## ScSb$_{3}$Se$_{4}$Te$_{2}$, Cd on the Sb site (site 3 of 3) in a sheet, 1 in 6
HSE06 hybrid DFT results
remark: doubtful
work function: 6.15 eV

## SrPd2Si2 [I4/mmm], (100) surface, 6.4 Å film
r2SCAN meta-GGA results
avg. NN distance r$_{NN}$: 2.569 Å
slab thickness between the outermost nuclei: 4.637 Å
separation of the closest pair of atoms: 2.365 Å

## Nb$_{3}$CoC$_{4}$ [Pm$\bar{3}$m, no. 221]
r2SCAN meta-GGA results
formation enthalpy: -0.26 eV/atom

## SrPdIn4 [Cmcm]
PET-OMat-S (machine-learned potential) results
Hill shear modulus: 21.52 GPa
polycrystalline Young's modulus (Hill): 56.25 GPa
ν$_{VRH}$: 0.307
polycrystalline longitudinal elastic wave velocity v$_{l}$: 3.300 km/s
transverse sound velocity v$_{t}$ of the polycrystalline aggregate: 1.741 km/s
Debye temperature (elastic): 197.0 K

## BaIrS$_{2}$ [Cmcm, no. 63]
r2SCAN meta-GGA results
formation enthalpy: -1.30 eV/atom

## Mg2InN [R-3m], (11-20) surface, 4.8 Å film
PET-OMat-S (machine-learned potential) results
E$_{surf}$: 1.14 J/m2

## CdHg4S5 [Cm], (010) surface, 4.2 Å film
HSE06 hybrid DFT results
electron affinity: 3.94 eV

## Sc$_{3}$N$_{2}$ [R$\bar{3}$m, no. 166], C on the N site, 1 in 14
r2SCAN meta-GGA results
DOS near E$_{F}$ (about ±0.4 eV): 0.553 states/eV per atom

## ordered Hf$_{0.4}$Zr$_{0.6}$N [I4/mmm, no. 139], neutral vacant Zr site (site 1 of 2), 50-atom cell
r2SCAN meta-GGA results
average outward displacement of the defect's nearest neighbors: 0.086 Å
largest displacement magnitude among host-lattice atoms: 0.127 Å

## Zr$_{3}$N$_{2}$(11$\bar{2}$0) [R3m, no. 160], 6.4 Å film
DFT-LDA results
remark: doubtful: it includes the strain energy of another functional's geometry
E$_{surf}$: 2.47 J/m2

## Sr$_{2}$Pt$_{2}$In(100) [C2/c, no. 15], 14.9 Å film
AM05 results
remark: doubtful: it includes the strain energy of another functional's geometry
E$_{surf}$: 1.04 J/m2

## Sr$_{2}$FeTaO$_{6}$ [P2$_{1}$/c, no. 14]
r2SCAN+rVV10 results
remark: not the ground state
net spin moment: 0.50 Bohr magnetons per atom

## NiPt, thin film exposing the (001) face, about 8 Å thick, with Ru for the outermost Ni
DFT (PBEsol) results
remark: doubtful
net spin moment: 0.32 Bohr magnetons per atom

## Cu$_{2}$HfSe$_{3}$ [P2$_{1}$/m, no. 11]
DFT (PBEsol) results
remark: doubtful: the gap is so narrow that the bands may be inverted
electron effective mass: 0.72 m0

## BaEr$_{2}$NiO$_{5}$(100) [Immm, no. 71], 3.7 Å film
DFT (PBEsol) results
highest spin magnetic moment among all atomic sites: 2.793 μB

## NaCl-type rubidium bromide, O on the Br site, 1 in 16
SevenNet-0+D3(BJ) (machine-learned potential) results
substitution energy: 2.71 eV

## ZrNbCo$_{4}$ [F$\bar{4}$3m, no. 216]
HSE03 results
DOS near E$_{F}$ (about ±0.4 eV): 0.687 states/eV per atom
spin polarisation of the electronic states near the Fermi level: 33.19 %
highest spin magnetic moment among all atomic sites: 1.859 μB

## Ni$_{3}$In [P6$_{3}$/mmc, no. 194], Pd on the Ni site, 1 in 18
r2SCAN+rVV10 results
remark: doubtful: it includes the strain energy of another functional's geometry
substitution energy: -0.32 eV

## Ga$_{2}$Te$_{5}$ (digallium pentatelluride) [I4/m, no. 87], Ta on the Ga site, 1 in 8
r2SCAN meta-GGA results
total spin magnetic moment of the cell: 1.999 μB
highest spin magnetic moment among all atomic sites: 1.156 μB

## Fe$_{3}$Pd$_{4}$Co [I4/mmm, no. 139]
EAM (force field) results
mean atomic volume: 13.3 Å³/atom

## ordered Ba$_{3.5}$Sr$_{0.5}$PbTe$_{5}$ [Amm2, no. 38]
HSE06 hybrid DFT results
theoretical bandgap: 1.96 eV

## BaAg$_{5}$Ga$_{2}$ [Immm, no. 71]
DFT (PBEsol) results
bulk modulus B$_{0}$: 71 GPa

## Pd6AuCu2Sn3 [Pmmm], neutral Cu vacancy, 24-atom cell, from the pure elements
DFT (PBEsol) results
energy of formation: 0.48 eV

## RbAgBr$_{3}$ [I4/m, no. 87], neutral vacant Ag site (site 2 of 2), 30-atom cell
TM results
DOS near E$_{F}$ (about ±0.4 eV): 0.362 states/eV per atom

## SrZnGa$_{2}$Sn [Imm2, no. 44], neutral Sn self-interstitial, 25-atom cell, from the pure elements
optB88-vdW results
remark: doubtful: it includes the strain energy of another functional's geometry
energy of formation: 3.40 eV

## Ti$_{2}$V$_{2}$Mn(110) [I4/mmm, no. 139], 4.3 Å film
DFT (PBEsol) results
E$_{surf}$: 2.44 J/m2

## Pt2S3Se [Cm]
WC results
theoretical minimum direct energy gap: 0.410 eV

## La$_{2}$MnIr$_{4}$As$_{3}$ [P$\bar{4}$m2, no. 115]
r2SCAN meta-GGA results
remark: not the ground state
DOS near E$_{F}$ (about ±0.4 eV): 0.460 states/eV per atom
spin polarisation of the electronic states near the Fermi level: -15.84 %
highest spin magnetic moment among all atomic sites: 3.819 μB

## AuNiBi$_{2}$ [P$\bar{3}$m1, no. 164], neutral Bi on the Ni site, 36-atom cell
DFT (PBEsol) results
DOS near E$_{F}$ (about ±0.4 eV): 0.455 states/eV per atom

## double perovskite Cs$_{2}$AgAuCl$_{6}$(100) [I4/mmm, no. 139], 14.4 Å film
HISS+SOC results
electron affinity: 4.82 eV

## CaPd$_{2}$GeSi(100) [I4mm, no. 107], 8.4 Å film
HSE06 hybrid DFT results
theoretical bandgap: 0.00 eV

## Hf$_{5}$TiN$_{5}$ [C2/m, no. 12], neutral vacant N site (site 1 of 3), 33-atom cell
HSE06 hybrid DFT results
DOS near E$_{F}$ (about ±0.4 eV): 0.343 states/eV per atom